Task: estimate the r²SCAN+rVV10 result for antipolar orthorhombic (Pbca) HfO2 with Sr on 3.12% of the cation sites, compensating vacancies on 1.56% of the O sites and uncompensated vacancies on 1.56% of the O sites (stress-free, one quasi-random Hf31SrO62 cell).
Answer: ECN(Sr) 6.5, average bond length of Sr 2.468 Å, ECN(Hf) 6.6, average bond length of Hf 2.126 Å, ECN(O) 3.4 and average bond length of O 2.127 Å

Task: estimate the r²SCAN+rVV10 result for non-polar orthorhombic (Pbcn) HfO2 with Sr on 6.25% of the cation sites and Mo on 6.25% of the cation sites (stress-free, one quasi-random Hf28Sr2Mo2O64 cell).
Answer: ECN(Sr) 6.6, average bond length of Sr 2.423 Å, ECN(Hf) 5.7, average bond length of Hf 2.083 Å, ECN(Mo) 5.1 and average bond length of Mo 1.887 Å